DFT results

Formula  Symmetry  Case  Method  Remark  Result
AgInSn  F-43m  (110) surface, 9.3 Å film  DFT-r2SCAN  -  surface energy 0.51 J/m2
In3Ga2As2Sb3(11-20) surface  R3m  4.4 Å film  HISS  -  calculated band gap 1.99 eV
InGaN2  Pc  neutral Ga vacancy (site 1 of 2), 32-atom cell, from the pure elements  r²SCAN+D3(BJ)-ATM  -  defect formation energy 7.52 eV
Ca5Se4Te  I4/m  -  DFT-HSE06  -  calculated widest gap near the Fermi level 2.814 eV; calculated gap between filled and empty levels 2.814 eV
Fe4PtNi3(11-20) surface  R3m  3.8 Å film  DFT-r2SCAN  doubtful: the cells may differ in a second way, such as a distortion that only some of them made, so their differences needn't come from the stated change  largest spin moment on one atom 3.279 μB
Sn5Se7  C2/m  -  PET-OMat-S (machine-learned potential)  -  shear modulus (Hill average) 11.71 GPa; Young's modulus (Hill average) 29.15 GPa; Poisson's ratio (Hill average) 0.244
NiAs-type IrSn  -  Mn(Ir), 16.7% Mn  AM05  -  density of states within about 0.4 eV of the Fermi level 0.541 states/eV per atom; spin polarisation near the Fermi level -22.09 %; net spin moment of the cell 3.405 μB; largest spin moment on one atom 3.259 μB
V4FeGe3  I4/mcm  -  DFT-PBEsol  -  lowest optical phonon at the zone centre (negative if imaginary) 91.51 cm⁻¹
MgYAl  -  (10-10) film, about 9 Å thick  DFT-PBEsol  -  lattice constant a 5.027 Å; lattice constant b 6.122 Å; mean distance to the nearest neighbour 2.949 Å; height between the outermost atoms 7.390 Å
Mg6InGa5(010) surface  C2/m  6.4 Å film  r²SCAN+D3(BJ)  -  density of states within about 0.2 eV of the Fermi level 0.451 states/eV per atom
Sr2H3B5O11  C2  neutral Vac(B) (site 1 of 3), 42-atom cell  DFT-HSE06  -  mean outward shift of the defect site's first shell of neighbours 0.217 Å; largest shift of a host atom 0.282 Å
CsCl-type RuSi  Pm-3m  Nb(Si), 1 in 16  SevenNet-l3i5 (machine-learned potential)  -  substitution energy 0.85 eV
Sr3RuC4(010) surface  C2/m  3.7 Å film  DFT-PBEsol  -  surface energy 0.85 J/m2
ZrPt5Sb  P4/mmm  Sc(Zr), 1 in 4  MACE-MPA-0 (machine-learned potential)  -  substitution energy -0.34 eV
LiYCu2P2  -  (10-10) slab, about 14 Å thick, with Au for the outermost Cu  DFT-r2SCAN  -  work function 4.29 eV
Cd2HgZn2Se5(11-20) surface  R3m  4.2 Å film  MACE-MPA-0 (machine-learned potential)  -  surface energy 0.17 J/m2